First-principles data

formula  case  theory  remark  total spin moment for q = +1 [μ_B]
baddeleyite-type hafnium(IV) oxide  defect pair of a niobium atom occupying a hafnium lattice site and a vacant hafnium site  HSE06 hybrid DFT  the host may rearrange around Nb_Hf–v_Hf(+1); Nb_Hf–v_Hf can rearrange into a lower defect  0